DFT results

HSE06 run on Hf₄SiC₂As [P6̄m2] finished: density of electronic states g(E) within roughly 0.2 eV on either side of the Fermi level = 0.282 states/eV per atom
optB88-vdW run on Mg₂La₃Sn [Cmmm] finished: density of electronic states g(E) within roughly 0.2 eV on either side of the Fermi level = 0.938 states/eV per atom
MS2 run on LaAu₂Si₂ [I4/mmm] finished: density of electronic states g(E) within roughly 0.2 eV on either side of the Fermi level = 0.266 states/eV per atom
GFN1-xTB (tight binding) run on Si₅C₃ [R3m] finished: density of electronic states g(E) within roughly 0.2 eV on either side of the Fermi level = 0.134 states/eV per atom
AM05 run on Zr₂CuAl₂ [P4/mbm] finished: density of electronic states g(E) within roughly 0.2 eV on either side of the Fermi level = 0.497 states/eV per atom
LAK run on WMo2 [Cmmm] finished: density of electronic states g(E) within roughly 0.2 eV on either side of the Fermi level = 0.453 states/eV per atom
r2SCAN run on PtCu₂ [Fm3̄m] finished: density of electronic states g(E) within roughly 0.2 eV on either side of the Fermi level = 0.391 states/eV per atom, mean Fermi velocity ⟨v_F⟩ = 3.572 10⁵ m/s
WC run on ZrRuRhGa [F4̄3m] finished: density of electronic states g(E) within roughly 0.2 eV on either side of the Fermi level = 0.102 states/eV per atom
HSE06+D3(BJ) run on NbSnS2Se2 [P-6m2], at 0.5 GPa finished: density of electronic states g(E) within roughly 0.2 eV on either side of the Fermi level = 0.433 states/eV per atom
mBEEF run on VCrIr₃Ni₃ [P6̄m2] finished: density of electronic states g(E) within roughly 0.2 eV on either side of the Fermi level = 0.841 states/eV per atom, spin polarization near the Fermi level = 36.62 %, largest atomic spin magnetic moment = 2.539 μ_B
rev-vdW-DF2 run on HfTi2Te6 [P-31m], -2% biaxial strain in the (0001) plane finished: density of electronic states g(E) within roughly 0.2 eV on either side of the Fermi level = 0.491 states/eV per atom
r2SCAN run on La2PdZnAs2O2 [P-4m2], +1.6% uniaxial strain along [100] finished: density of electronic states g(E) within roughly 0.2 eV on either side of the Fermi level = 0.442 states/eV per atom